Task: estimate the HSE06 (partly with r²SCAN force constants) + T-matrix and Boltzmann transport result for Cu substituting for Si in 4H-SiC (4H, Si(h) site, neutral charge state, 3 unpaired electrons, defect concentration 1×10²⁰ cm⁻³) (remark: the same calculation in r2SCAN missed its lab check; leaves out scattering by the defect's spin or reorientation; from a small supercell, whose images affect the defect strongly).
Answer: mean phonon-defect scattering rate τ⁻¹ at 2 THz from the mass perturbation V_M alone 0.13 ns⁻¹, mean phonon-defect scattering rate τ⁻¹ at 3 THz from the mass perturbation V_M alone 0.76 ns⁻¹, mean phonon-defect scattering rate τ⁻¹ at 4 THz from the mass perturbation V_M alone 3.2 ns⁻¹, mean phonon-defect scattering rate τ⁻¹ at 6 THz from the mass perturbation V_M alone 47 ns⁻¹, mean phonon-defect scattering rate τ⁻¹ at 8 THz from the mass perturbation V_M alone 120 ns⁻¹ and mean phonon-defect scattering rate τ⁻¹ at 12 THz from the mass perturbation V_M alone 52 ns⁻¹